Computed values

| Formula | System | Method | Result |
|---|---|---|---|
| CH3CH2CHC adsorbed on Ni/Si-terminated NiSi(010) (axes b < a < c) | - | rev-vdW-DF2 | net Bader charge of the adsorbate -1.35 e; ΔWF on adsorption, 1.16 nm² per adsorbate -0.49 eV; largest harmonic frequency of the adsorbed species 3014 cm^-1 |
| acetic acid adsorbed on bare Mo(110) | coverage 0.89 per nm², intact | r²SCAN+rVV10 | net Bader charge of the adsorbate -1.01 e; work function change upon adsorption -0.65 eV |